Simulation summary

YSc2Al (P4/mmm) | r²SCAN | density ρ: 3.60 g/cm3 | energy relative to the most stable decomposition products: 65 meV per atom | energy of cohesion: 4.16 eV per atom | density of states at the Fermi energy: 0.75 per eV per atom
Ni₄HfP₂ (P4₂/mnm) | r²SCAN | density ρ: 9.46 g/cm3 | energy relative to the most stable decomposition products: -19 meV per atom | energy of cohesion: 5.34 eV per atom | density of states at the Fermi energy: 0.77 per eV per atom
2H-niobium disulphide | r2SCAN+rVV10 | density ρ: 4.45 g/cm3 | energy relative to the most stable decomposition products: -2 meV per atom; vs measured: density = 4.41 g/cm³ (hexagonal)
D022-Al₃Mg | GGA-PBEsol | density ρ: 2.50 g/cm3 | energy relative to the most stable decomposition products: 18 meV per atom | density of states at the Fermi energy: 0.39 per eV per atom
InAsTe3 (Cmc21) | rev-vdW-DF2 | density ρ: 6.29 g/cm3 | energy relative to the most stable decomposition products: 13 meV per atom
OsLa₂B₁₀ (Pbam) | r²SCAN | density ρ: 6.71 g/cm3 | energy relative to the most stable decomposition products: -4 meV per atom | energy of cohesion: 6.58 eV per atom | density of states at the Fermi energy: 0.09 per eV per atom
Ga₂MoTi₃ (Cmmm) | r²SCAN | density ρ: 6.73 g/cm3 | energy relative to the most stable decomposition products: -28 meV per atom | energy of cohesion: 4.71 eV per atom | density of states at the Fermi energy: 0.29 per eV per atom
Pt₅Rh (C2/m) | r²SCAN | density ρ: 19.75 g/cm3 | energy relative to the most stable decomposition products: 3 meV per atom | energy of cohesion: 5.65 eV per atom | density of states at the Fermi energy: 1.26 per eV per atom
Al₂BeS₄ (I4̄2m) | r²SCAN | density ρ: 2.36 g/cm3 | energy relative to the most stable decomposition products: -12 meV per atom | energy of cohesion: 4.51 eV per atom
GaZn₃Sr₄H₄ (Pmm2) | r²SCAN | density ρ: 3.94 g/cm3 | energy of cohesion: 2.38 eV per atom | density of states at the Fermi energy: 0.307 per eV per atom
SnTi₄ (Imma) | r²SCAN | density ρ: 5.76 g/cm3 | energy relative to the most stable decomposition products: 40 meV per atom | energy of cohesion: 4.63 eV per atom | density of states at the Fermi energy: 0.72 per eV per atom
CsZn4P3 (P4/mmm) | LAK | density ρ: 4.54 g/cm3 | energy relative to the most stable decomposition products: -35 meV per atom
bismuth metasilicate (Bi₂SiO₅) (Cmc2₁) | r²SCAN | density ρ: 7.82 g/cm3 | energy relative to the most stable decomposition products: 11 meV per atom | energy of cohesion: 4.91 eV per atom
V₂FeAg₃O₈ (C2/c) | r2SCAN+U | density ρ: 5.63 g/cm3 | energy relative to the most stable decomposition products: -4 meV per atom
TaMnP (Pnma) | r²SCAN | density ρ: 11.16 g/cm3 | energy relative to the most stable decomposition products: -57 meV per atom | energy of cohesion: 5.64 eV per atom | density of states at the Fermi energy: 0.49 per eV per atom
AuAg₃S₂ (R3̄m) | r2SCAN+rVV10 | density ρ: 6.50 g/cm3 | energy relative to the most stable decomposition products: 93 meV per atom | energy of cohesion: 3.27 eV per atom; vs measured: AuAg3S2 (uytenbogaardtite, R-3c): density = 8.3 g/cm³
Ta₂Ho₂C₃ (C2/m) | r²SCAN | density ρ: 11.29 g/cm3 | energy relative to the most stable decomposition products: -9 meV per atom | density of states at the Fermi energy: 0.42 per eV per atom
PaMn₃O₆ (P1) | r²SCAN | density ρ: 6.70 g/cm3 | energy relative to the most stable decomposition products: 90 meV per atom | energy of cohesion: 5.89 eV per atom
praseodymium chromate(V) (PrCrO₄) (I4₁/amd) | r2SCAN+U | density ρ: 4.84 g/cm3
VMnO₃-II | r2SCAN+U | density ρ: 5.11 g/cm3 | energy relative to the most stable decomposition products: 57 meV per atom
SnFe₃ (Pm3̄m) | r²SCAN | density ρ: 8.49 g/cm3 | energy relative to the most stable decomposition products: 92 meV per atom | energy of cohesion: 4.22 eV per atom | density of states at the Fermi energy: 0.39 per eV per atom
pyrochlore iridate Y₂Ir₂O₇ | r²SCAN | density ρ: 8.53 g/cm3 | energy relative to the most stable decomposition products: -26 meV per atom | energy of cohesion: 6.16 eV per atom | density of states at the Fermi energy: 0.25 per eV per atom
chromium trifluoride (CrF₃) (R3̄c) | r2SCAN+rVV10 | density ρ: 4.01 g/cm3 | energy of cohesion: 4.73 eV per atom; vs measured: density = 3.8 g/cm³ (288 to 298 K), cohesive energy = 4.35 eV per atom (heats of formation)
Fe5B (P-6m2) | r²SCAN | density ρ: 7.24 g/cm3 | energy relative to the most stable decomposition products: 318 meV per atom | energy of cohesion: 4.72 eV per atom | density of states at the Fermi energy: 0.82 per eV per atom
In2VTe4 (P-3m1) | r2SCAN+rVV10 | density ρ: 5.69 g/cm3 | energy relative to the most stable decomposition products: -5 meV per atom | energy of cohesion: 3.38 eV per atom
Ca₄SrO₅ (C2/m) | r²SCAN | density ρ: 3.77 g/cm3 | energy relative to the most stable decomposition products: 20 meV per atom | energy of cohesion: 5.58 eV per atom
vacancy-ordered double perovskite Rb2TeCl6 (Fm-3m) | r2SCAN+rVV10 | density ρ: 3.25 g/cm3 | energy relative to the most stable decomposition products: -87 meV per atom | energy of cohesion: 2.90 eV per atom; vs measured: density = 3.144 g/cm³ (K2PtCl6 type, 298 K, under toluene, pycnometry)
RuTb₂LiO₆ (P2₁/c) | r2SCAN+rVV10 | density ρ: 7.74 g/cm3 | energy relative to the most stable decomposition products: -28 meV per atom
Mn2CrSbO6 (P21/c) | r2SCAN+U | density ρ: 5.92 g/cm3 | energy relative to the most stable decomposition products: 31 meV per atom
ZnZr₆O (P1̄) | r²SCAN | density ρ: 6.67 g/cm3 | energy relative to the most stable decomposition products: 80 meV per atom | energy of cohesion: 5.57 eV per atom | density of states at the Fermi energy: 0.61 per eV per atom
Ba5Ga6O14 (Cmc21) | r2SCAN+rVV10 | density ρ: 5.53 g/cm3 | energy relative to the most stable decomposition products: 36 meV per atom | energy of cohesion: 5.32 eV per atom
Mn₂CaO₄ marokite | r2SCAN+U | density ρ: 4.64 g/cm3 | energy relative to the most stable decomposition products: -47 meV per atom; vs measured: density = 4.64 g/cm³ (marokite, measured specific gravity)